First-principles data

When the gas-phase reaction RuO4 + B(OH)(OSiH3)2 → RuO3(OB(OSiH3)2)(OH) (second reactant: a molecular model of boron's hydroxyl; surface modeled: silica) is calculated with PBE0-D3(BJ)//ωB97X-D3(BJ) (remark: not checked against measurements; a species has a lower, rearranged form), the reaction enthalpy at 298 K is 110.3 kJ/mol.